DFT results

## ordered CaZr0.5Ti0.5O3 (space group C2/m, #12)
r2SCAN results
remark: doubtful: the cell and its end members may not have kept one structure
CaTiO3–CaZrO3 mixing energy (Imma endmembers as reference): 12.33 meV atom⁻¹

## Au (space group Fm-3m), neutral Au interstitial, 27-atom cell
PBE results
near-Fermi-level density of states (DOS, window half-width ≈ 0.4 eV): 0.290 states/eV per atom

## murashkoite (iron monophosphide), neutral nitrogen at an interstitial site (N_i), 32-atom cell, Fe-rich growth conditions
MACE-MPA-0 (machine-learned potential) results
formation energy E_f: 2.09 eV

## ScYLa2O6 (space group Pm, #6)
PBE results
formation energy from the elements: -3.46 eV atom⁻¹

## Ga2InAsP2 (space group Cc, #9)
PBEsol results
volume per atom: 22.5 Å3/atom

## LaCuOS (space group P4/nmm)
SevenNet-l3i5 (machine-learned potential) results
formation energy from the elements: -2.07 eV atom⁻¹

## VTa2N3 (space group P-6, #174), niobium substitutional on tantalum (Nb_Ta) (6-fold site), biaxial ε_∥ = -2.25% on (0001), 16.7% Nb
LDA results
lattice parameter a: 4.943 Å
lattice parameter c: 2.831 Å
average nearest-neighbor distance at the 6-coordinate dopant site: 2.103 Å
ΔV_atom/V_atom: -0.064 %

## TiSi3C4 (space group P3m1, #156)
TPSS results
computed E_g: 0.99 eV

## ZrSiC2 (space group R3m), (11-20) surface, 9.9 Å film
rSCAN results
ionization potential (IP): 3.74 eV

## ordered ZrGe0.5Si0.5O4 (space group I-4, #82), hafnium substitutional on zirconium (Hf_Zr) (site 2 of 2), 1 of 4 replaced
PET-OMat-S (machine-learned potential) results
ΔE_sub: -0.30 eV

## NiPt4Si5 (space group P3m1, #156), aluminum substitutional on silicon (Al_Si) (site 2 of 5), 20% Al-doped
LAK results
near-Fermi-level density of states (DOS, window half-width ≈ 0.4 eV): 0.340 states/eV per atom

## La3Y3Ta2O14 (space group Pm)
SevenNet-0 (machine-learned potential) results
volume per atom: 14.4 Å3/atom